Calculated properties

Crystal	Case	Theory	Remark	¹⁷O QCC (C_Q) [MHz]	Electric field gradient asymmetry parameter
InGaZnO4 in the amorphous phase	O atom (bonded to 1 Ga and 3 Zn; 3.77 Å from the defect) at interstitial H (charge -1; as a hydroxyl; nearest metals In at 2.6 Å, Zn at 2.6 Å, Ga at 2.7 Å, Ga at 2.8 Å and In at 3.0 Å)	r2SCAN	such values missed their lab check; a learned potential made the glass; metals trap two of the electrons, and in HSE06 such forms are almost never as stable as charge +1; includes a lasting rearrangement of the glass	-3.90	0.62